First-principles data

VASP (PBEsol with hybrid band edges) run on zinc-doped GaSb containing 40 mol% AlSb, with a dopant concentration of 10^19.33 cm⁻³, after growth in 10^−3 bar of hydrogen at 700 °C and anion share 0 followed by annealing at 350 °C (remark: in holes, at the solubility limit) finished: log10 of the doping limit in cm⁻³ = 19.85
Our DFT code (r²SCAN) run on solid solution of 26 mol% GaAs in GaP, Be-doped at a level of 10^17.18 cm⁻³, after growth at 900 °C with anion share 0 (remark: in holes, at the solubility limit) finished: log10 of the doping limit in cm⁻³ = 19.54
HSE (33% exact exchange) defect energies in mass action run on Si-doped GaSb (10^20.38 cm⁻³) grown at 700 °C with an anion share of 0 (remark: in holes, at the solubility limit) finished: log10 of the doping limit in cm⁻³ = 19.87
HSE (33% exact exchange) defect energies in mass action run on Na-doped SnS (10^19.45 cm⁻³) grown at 420 °C with an anion share of 1 (remark: in holes, at the solubility limit) finished: log10 of the doping limit in cm⁻³ = 19.52